DFT results

| Compound | Space group | System | Method | E_vac − E_F [eV] | observed |
|---|---|---|---|---|---|
| skutterudite LaRu4P12 | - | (100) surface plane, terminated by LaP4 over 4 P | r²SCAN | 4.4 | - |
| CaAuAs | P63/mmc | (10-12) surface plane, terminated by AuAs over 2 Ca | r²SCAN | 3.7 | - |
| C14 TaCo2 | P63/mmc | (10-11) surface plane, terminated by half a layer of Ta over TaCo | r²SCAN | 4.4 | - |
| TbRu2Ge2 | I4/mmm | (001) surface plane, terminated by half a layer of Tb over Ge | r²SCAN | 2.7 | - |
| HfAu3 | Pmmn | (010) surface plane, terminated by half a layer of Au over HfAu | r²SCAN | 4.7 | - |
| ScRh3Ga2 | P-3m1 | (0001) surface, ending in Ga over Rh | r²SCAN | 5.0 | - |
| Ca2Zn3Ga4Ge | P-4m2 | (001) surface, ending in half a plane of Ca over Ga | r²SCAN | 3.3 | - |
| β-tungsten diphosphide | - | (021) surface plane, terminated by P over P and W | r²SCAN | 5.3 | - |
| Zr5Al3 | I4/mcm | (101) surface plane, terminated by Zr over Al | r²SCAN | 3.7 | Zr5Al3 (phase not stated): work function 3 eV (1550 K, approximate) |
| Sr2ZnAl3 | Cm | (20-1) surface plane, terminated by Sr over Al and Zn | r²SCAN | 2.4 | - |
| SrAg5 | P6/mmm | (10-11) surface, ending in Ag over Ag and Ag | r²SCAN | 4.0 | - |
| Nb3Al2C | P4132 | (111) surface plane, terminated by Nb3C3 over 3 Nb | r²SCAN | 4.0 | - |
| La4RuAu3 | Pm | (010) surface, ending in La2RuAu over La2Au2 | r²SCAN | 2.8 | - |
| LiCa2InGe2 | Pnma | (100) surface plane, terminated by Li (out of LiCa) over Ca (out of LiCa) and CaIn | r²SCAN | 2.5 | - |
| Pd3In7 | Im-3m | (100) surface plane, terminated by Pd over Pd4In4 | r²SCAN | 4.2 | - |
| TiNb5Ir2 | P-4m2 | (110) surface plane, terminated by TiNb over 2 Nb | r²SCAN | 3.9 | - |
| β-silicon triboride | - | (011) surface plane, terminated by 2 B over SiB3 | r²SCAN | 5.6 | - |
| Zr2Co3Ir | R-3m | (10-11) surface plane, terminated by Zr over Co | r²SCAN | 3.9 | - |
| Nb4CoSi | P4/mcc | (100) surface, ending in Nb over Nb and Co | r²SCAN | 3.7 | - |
| Pr5Ni6In11 | Cmmm | (010) surface, ending in 2 Ni over 2 In | r²SCAN | 3.7 | - |
| La5Ge3 | P63/mcm | (10-10) surface plane, terminated by LaGe over La | r²SCAN | 2.5 | - |
| Ca2Pd2Ga | C2/c | (110) surface, ending in Ca over Pd | r²SCAN | 2.5 | - |
| Ru4Si3 | Pnma | (017) surface plane, terminated by Ru4Si3 over Ru4Si3 | r²SCAN | 4.9 | - |
| UPb | I41/amd | (001) surface plane, terminated by UPb over UPb | r²SCAN | 3.3 | - |
| L10 VIr | P4/mmm | (100) surface plane, terminated by V over Ir | r²SCAN | 3.8 | - |
| La3Ga2Sn3 | Cmcm | (001) surface, ending in half a plane of Ga over 2 La | r²SCAN | 2.9 | - |
| C15 HfZn2 | Fd-3m | (111) surface, ending in 3 Zn over Hf | r²SCAN | 4.7 | - |
| BaMgIn11 | C2/m | (001) surface, ending in 2 In over 2 In and MgIn | r²SCAN | 4.1 | - |
| TiCoGe | P-62m | (10-10) surface plane, terminated by TiCoGe over Co | r²SCAN | 4.3 | - |
| HgIn | R-3m | (0001) surface plane, terminated by Hg over In | r²SCAN | 4.3 | - |
| Y4Mg3Ru2 | P2/m | (10-1) surface, ending in half a plane of Mg over YMg | r²SCAN | 3.3 | - |
| Sc3Ir4Zn | P4/mmm | (100) surface plane, terminated by Sc3Zn over 4 Ir | r²SCAN | 3.4 | - |